DFT results

Calculations on the Ba-Y-Ni compound Ba8YNi [No. 164] with DFT-r2SCAN yield a volumetric mass density of 3.77 g/cm3, a cohesive energy of 2.55 eV per atom and a D(EF) of 0.67 per eV per atom.